V_O defect in the interface region of a-ZrO₂ on a-SiO₂, d = 1.3 Å from interface 2 into a-ZrO₂, local coordination 3 × Zr by HISS (remark: one site in one model; shallow levels aren't counted; the defect moves or rebonds away from this site; a nearby site is lower; a lower state of another sort isn't counted; a lower structure may be missing) -> q(EF = E_VBM), a-ZrO₂ 2 e, stable defect charge for the Fermi level at the bottom of the conduction band of amorphous ZrO₂ 0.00 e
interstitial-type O defect near the boundary of non-crystalline ZrO₂ on non-crystalline Al₂O₃, 0.2 Å into amorphous Al₂O₃ from interface 2, bonded to 1 Al + 1 O + 2 Zr at charge 0 and to 2 Al + 1 Zr at charge -2 by TASK (remark: one site in one model; shallow levels aren't counted; the defect moves or rebonds away from this site; its depth differs with its charge) -> q(EF = E_VBM), a-ZrO₂ 0.00 e, stable defect charge for the Fermi level at the bottom of the conduction band of amorphous ZrO₂ -2 e